Calculated properties

Crystal; Space group; Case; Method; Remark; Result
Sc2Ge2Te5; P-3m1; -3% biaxial strain in (0001), no Poisson relaxation; LDA; -; "hole mass (harmonic mean over directions) 0.643 m_e; energy relative to the unstrained cell 18.31 meV/atom; mean in-plane stress, positive in tension -3.861 GPa"
Ti3Si3N8; P-6; -; PET-OMat-S+D3(BJ) (machine-learned potential); -; volume 12.1 Å³ per atom
Pb2AlTaO6; P4/mmm; -; PBEsol; -; volume 12.2 Å³ per atom
FeCl2; -; sheet; PBEsol; -; work function 5.28 eV
Mg2CrO4; I4/mmm; -; PBE; -; net magnetic moment 0.28 μB per atom
SiGe; Ama2; [010] axis strained uniaxially by -2%; PBEsol; -; volume 21.3 Å³ per atom
yttrium orthocobaltite; P4mm; at a pressure of 6 GPa; PBE; doubtful; density of states within about 0.2 eV of the Fermi level 0.306 states/eV per atom
W3Ta4; R3m; -; PBEsol; -; formation energy 0.33 eV per atom
β-lutetium orthoborate; -; (0001) plane strained biaxially by -2%; r²SCAN+D3(BJ); -; mean electron effective mass 0.50 electron masses
Ca3Zr3Sn2C2; P-4m2; +1% biaxial strain in the (100) plane; SevenNet-0 (machine-learned potential); -; "energy relative to the unstrained cell 1.765 meV/atom; mean in-plane stress, positive in tension 1.306 GPa"
CaZrMn2Co2; Imm2; (001) plane strained biaxially by +2%; LDA; -; net magnetic moment 0.72 μB per atom
InGaSSe; -; 2D slab; PBEsol; -; mean electron effective mass 0.20 electron masses